Compound; System; Theory; Remark; Single-atom adsorption strength relative to the gas-phase atom (higher = more strongly bound) [eV]
Nb/Co(0001) (single adatom); unreacted with the surface; r²SCAN+rVV10; this method missed its lab check; 5.51
single Sn adatom on monolayer h-BN; unreacted with the surface; rev-vdW-DF2; "the same calculation in r2SCAN+rVV10 missed its lab check; the program warned about an electronic state"; 0.52
single Fe adatom on Si(111) passivated by one CH3 per top-layer Si atom; unreacted with the surface; r²SCAN+rVV10; "this method missed its lab check; may include a change of the surface itself; an atom lies within the surface"; 3.21
adsorbed Mn monomer on the clean (0001) surface of beta-Si3N4; unreacted with the surface; rev-vdW-DF2; "the same calculation in r2SCAN+rVV10 missed its lab check; the surface is metastable, as it has a lower form"; 4.25